| formula | space group | case | method | remark | result |
|---|---|---|---|---|---|
| Cu2CdSiSe3S | Cm | - | strained cells' stresses (r²SCAN) | - | longitudinal modulus used as AMSET input 107 GPa |
| Lu2O5Zr | Cmcm | - | Boltzmann equation in r²SCAN | - | proportion of κL due to wave-like phonon tunnelling at 300 K (Boltzmann equation, r2SCAN) 2.38 %; r2SCAN Boltzmann-transport lattice thermal conductivity anisotropy (highest/lowest direction) at 300 K 1.58; minimum over directions of the lattice thermal conductivity κl at 300 K from r2SCAN Boltzmann transport 8.70 W m-1 K-1; mode-averaged phonon linewidth normalized by frequency at 300 K with the r2SCAN meta-GGA 1.7 %; average lattice thermal conductivity at 300 K from the Boltzmann transport equation with r2SCAN 11.74 W m-1 K-1 |
| Ba3Ir2O9 | R-3c | temperature: 300 | HSE06 | - | relative contribution of four-phonon processes to the scattering of heat-carrying modes at 300 K, from the Boltzmann transport equation with HSE06 13.4 %; HSE06 BTE mean free path Λ50 at 50% thermal conductivity accumulation at 300 K 3.8 nm |
| BaIn2Pd | Cmcm | - | r²SCAN+rVV10 | - | modulus of elasticity in shear 23 GPa; elastic modulus 58 GPa |
| Ag2IrSc3 | Cmmm | - | r²SCAN | - | volume 19 Å3/atom |
| La3AlO | Pm-3m | - | r²SCAN+rVV10 | - | net magnetization 0.0 μB per atom |
| Mn2CoB2 | P4/mbm | - | Meep, on r²SCAN | - | wire-grid polarisation extinction ratio for 365 nm light 30.1 dB; optical transmission through the wire-grid polarizer (WGP) at 365 nm 66 % |
| zinc-blende PoZn | - | - | r²SCAN with the gap of HSE06, with independent particles | - | k_film(193 nm) 2.27; thin-film refractive index (n) at λ = 193 nm 1.71 |
| N2S4 | P42nm | - | HSE06 | - | calculated band-gap energy 2.1 eV |
| CaThNb2O8 | C2 | - | HSE06 | - | calculated minimum direct band gap 5.50 eV; calculated electronic band gap Eg with SOC included 5.23 eV |
| orthorhombic GeMnNi | - | - | r²SCAN+DMFT at 600 K with a fixed double counting | - | relative resistivity variation (assumed scattering rate 1/τ → 0.1/τ) 1 %; DMFT-calculated S²/ρ in the PM phase at 600 K 0.0 μW/(cm K²); κe(600 K) from paramagnetic DMFT 7.7 W m-1 K-1 |
| monoclinic Cu2GeS3 | - | - | HSE06 | - | hole Fermi surface complexity factor (HSE06) 2.7; smallest principal hole effective mass (HSE06) 0.25 m_0; mh* in the heaviest direction (HSE06) 2.63 m_0; min[E_VB1(k) − E_VB2(k)] for the top two valence bands near the VBM (HSE06) 0.03 eV; assured valence-band Fermi surface complexity factor Nv*K* from HSE06 2.7; assured hole DOS mass mdh calculated with the HSE06 hybrid functional 1.19 m_0 |
| Al5CoFe4 | P4/mmm | without spin polarization | r²SCAN | - | ΔHf -0.2 eV/atom |
| Cd2Ge2As3P | C2 | - | Boltzmann equation in r²SCAN | - | proportion of κL due to wave-like phonon tunnelling at 300 K (Boltzmann equation, r2SCAN) 0.81 %; r2SCAN Boltzmann-transport lattice thermal conductivity anisotropy (highest/lowest direction) at 300 K 1.04; minimum over directions of the lattice thermal conductivity κl at 300 K from r2SCAN Boltzmann transport 7.03 W m-1 K-1; mode-averaged phonon linewidth normalized by frequency at 300 K with the r2SCAN meta-GGA 1.2 %; orientationally averaged κ_lat at 300 K from r2SCAN 7.2 W m-1 K-1 |
| AsPO5 | P212121 | - | HSE06 | without LO-TO splitting | highest Γ-point phonon frequency 1206 cm-1 |
| Na2HgSnSe4 | I-4 | wavelength: 470, thickness: 500, diameter: 20, bias: 1.2, gap: HSE06, bands: semilocal | HSE06, with r²SCAN's spin-orbit correction | - | calculated band gap energy Eg of the photodiode material 1.90 eV |
| C6N4 | P42/mnm | - | Boltzmann equation in the hybrid HSE06+D3 | relaxed again into space group P2_1/c, with a volume 26% smaller than its try's | HSE06-BTE average phonon linewidth normalized by frequency at 300 K 61.40 % |
| Zr3Al2O | P4132 | - | r²SCAN | - | ΔHf -1.3 eV/atom |
| GeNV2 | P63/mmc | - | r²SCAN | - | largest atom-resolved magnetic moment 1.00 Bohr magnetons; saturation magnetic polarisation Js 0.00 T; abs((N_↑ − N_↓)/(N_↑ + N_↓)) at EF 0.00 %; energy of the lowest non-ferromagnetic order relative to the ferromagnetic state -45 meV per magnetic atom |
| Ti2Sn3O10 | P-421m | - | G0W0 from r²SCAN, before the exciton | - | one-shot GW bandgap before subtracting the exciton binding energy 3.49 eV |
| lisiguangite (BiCuPtS3) | - | - | HSE06 | - | calculated band-gap energy 1.3 eV |
| MnO8Pd2Zn2 | C2/m | - | r²SCAN | - | bulk modulus 152 GPa |
| Al2CaP2 | P63/mmc | - | G0W0 from r²SCAN, with spin-orbit coupling where it matters, at 300 K | - | DOS mass of holes mdh from G0W0 quasiparticle bands 0.44 m_0 |
| Sc2SnTe4 | R-3m | - | r²SCAN+rVV10 | - | bulk modulus 32 GPa |